{"compound": "amorphous InGaZnO4 (cooled at 270 K/ps)", "system": "Zn atom (bonded to 4 O at 1.95 to 2.04 Å), defect-free, quenched sample 1", "method": "LAK on r2SCAN geometries", "remark": "such values missed their lab check; a learned potential made the glass", "⁶⁷Zn NQCC (C_Q) [MHz]": 12.9}